Computed values

Task: estimate the PBEsol+DMFT result for Hf4MnCu (space group P4/mmm) (uniaxial strain ε = +1% along [100]).
Answer: largest long-lived d-shell local moment in the paramagnetic state 0.885 Bohr magnetons, max. instantaneous d moment 2.002 Bohr magnetons and quasiparticle mass enhancement 1.422

Task: estimate the PBEsol+DMFT result for Y2RuZnC (space group P4/mmm).
Answer: largest long-lived d-shell local moment in the paramagnetic state 0.000 Bohr magnetons, max. instantaneous d moment 1.520 Bohr magnetons and quasiparticle mass enhancement 1.046